Simulation summary

Crystal	Space group	Functional	Cell volume per atom [A^3/atom]
Al₃GaSb₃As	R3m, no. 160	LDA	26.6